DFT results

Q: What does r²SCAN give for Tl2SrTa2O7 [I4/mmm]?
A: The calculated minimum direct band gap is 2.74 eV and the calculated energy gap including spin-orbit interaction is 2.28 eV.